* Zr4IrPt (space group P4/mcc), neutral Ir vacancy, 24-atom cell, from the pure elements: PBEsol E$_{form}$ 3.39 eV
* tetragonal Zr$_2$NiAl$_8$ (space group P4/mmm, tetragonal), neutral vacancy on the aluminum sublattice (VAl) (site 3 of 3), 44-atom supercell, elemental reference states: TM (remark: doubtful: it includes the strain energy of another functional's geometry) E$_{form}$ 1.68 eV
* monoclinic Au$_4$In (space group C2/m, monoclinic), neutral vacancy on the gold sublattice (VAu), Au-rich limit, 30-atom supercell: PBEsol E$_{form}$ 0.39 eV
* Zr3Pd4Sb4 (space group I-42m), neutral Zr vacancy (site 2 of 2), 33-atom cell, from the pure elements: SevenNet-0 (machine-learned potential) E$_{form}$ 1.81 eV
* NbRuFePt (space group Pmmm), neutral Nb-on-Ru antisite, 32-atom cell, from the pure elements: PBEsol E$_{form}$ 0.51 eV
* rhombohedral LiIr$_2$AgO$_6$ (space group R3, rhombohedral), neutral vacancy on the lithium sublattice (VLi), 40-atom supercell, elemental reference states: LDA (remark: doubtful: it includes the strain energy of another functional's geometry) E$_{form}$ 4.20 eV
* Ba2AuIn3Al4 (space group P-4m2), neutral Ba vacancy, 30-atom cell, from the pure elements: PBEsol E$_{form}$ 3.40 eV
* Ti2IrRh9 (space group P4/mmm), neutral Rh vacancy (site 4 of 4), 48-atom cell, from the pure elements: PBEsol E$_{form}$ 2.58 eV
* triclinic In$_7$P$_2$Sb$_5$ (space group P1, triclinic), neutral vacancy on the indium sublattice (VIn) (site 2 of 7), 28-atom supercell, elemental reference states: r2SCAN+D3(BJ)-ATM E$_{form}$ 3.00 eV
* hexagonal SrCaNI (space group P6$_3$mc, hexagonal), neutral vacancy on the iodine sublattice (VI), 32-atom supercell, elemental reference states: PET-OMat-S+D3(BJ) (machine-learned potential) E$_{form}$ 3.71 eV
* monoclinic Y$_6$BiSe$_5$ (space group C2/m, monoclinic), neutral vacancy on the selenium sublattice (VSe) (site 1 of 3), 36-atom supercell, elemental reference states: PBEsol E$_{form}$ 3.94 eV
* monoclinic Pb$_7$Se$_5$Te$_2$ (space group C2/m, monoclinic), neutral vacancy on the lead sublattice (VPb) (site 4 of 4), 42-atom supercell, elemental reference states: LDA (remark: doubtful: it includes the strain energy of another functional's geometry) E$_{form}$ 2.32 eV
* rhombohedral K$_4$MnBr$_6$ (space group R$\bar{3}$c, rhombohedral), neutral antisite manganese on the bromine sublattice (MnBr), 44-atom supercell, elemental reference states: PBEsol E$_{form}$ 6.79 eV
* tetragonal YNi$_4$Sb$_2$ (space group P4$_2$/mnm, tetragonal), neutral antisite antimony on the yttrium sublattice (SbY), 28-atom supercell, elemental reference states: r2SCAN+SOC (remark: doubtful: it includes the strain energy of another functional's geometry) E$_{form}$ 4.49 eV
* stannite copper cadmium germanium sulfide, neutral antisite copper on the cadmium sublattice (CuCd), 32-atom supercell, elemental reference states: MS0 (remark: doubtful: it includes the strain energy of another functional's geometry) E$_{form}$ 0.94 eV
* cubic PdPS (palladium phosphide sulfide) (space group P2$_1$3, cubic), neutral phosphorus self-interstitial (P$_\text{i}$), 24-atom supercell, elemental reference states: r2SCAN E$_{form}$ 2.62 eV